scalar-relativistic PBE0 gives an isolated pair of neutral S and Ge atoms (lowest electronic state found, relative to the separate atoms) (remark: not checked against measurements) an interaction energy at a separation of 0.2 Å of 9643.6 eV, an interaction energy at a separation of 0.25 Å of 5990.2 eV, an interaction energy at a separation of 0.3 Å of 3867.4 eV, an interaction energy at a separation of 0.35 Å of 2611.9 eV, an interaction energy at a separation of 0.4 Å of 1842.6 eV and an interaction energy at a separation of 0.45 Å of 1349.8 eV. RPBE ΔSCF on r²SCAN+rVV10 geometries predicts that a surface Ru atom (bonded to H and 9 Ru, and to C of the adsorbate; level with the adsorbate-free surface's top heavy atom; one of 2 alike) beside reacted SiMe3F (split into C2H6FSi (on Ru) and CH3 (on Ru)) on Ru(0001) (clean surface) (areal coverage of 0.99 per square nanometer) (remark: its lab check passed, but had no case like this; other products may be lower) has a Ru 3d5/2 binding energy (referenced to the Fermi level, calibrated to one measured line) of 279.78 eV and a ΔBE(Ru 3d5/2) vs. the substrate peak of -0.21 eV. scalar-relativistic LDA predicts that the Ar–Sb pair (neutral atoms, isolated) (spin-polarized (unrestricted), lowest state found) (remark: unlike r2SCAN's) has a N_α − N_β at R = 0.5 Å of 1. DFT-HSE06 gives the NH-decorated oxygen vacancy close to the a-SiO2/a-InGaZnO4 interface in model 2 (within non-crystalline InGaZnO4, 6.6 Å from interface no. 1) (remark: one site in one model; the passivant doesn't stay bonded at the defect; this method missed its lab check) an isotropic part of the 14N hyperfine tensor at the atom with the largest spin, charge state +1 of 28.8 MHz.